[r2SCAN+rVV10] AlN(101̄0) terminated by one NH₂ per top Al and one H per top N, after NH₂→Br substitution of 2.2 per nm², 0.93 nm² surface cell: number of broken back bonds in the cell = 0
[optB88-vdW on rev-vdW-DF2 geometries] clean Co(0001), ordered monolayer of the phosphonic acid C6H6F9O3P (R-PO(OH)2 → RPO3H* + ½ H2, R = 1H,1H,2H,2H-perfluorohexyl), 3.81 × 10¹⁴ molecules/cm², 2 per cell (remark: not checked against measurements; uncertain by about 0.2 μB): change in the ferromagnetic slab's spin moment on coating = -0.1 μB per molecule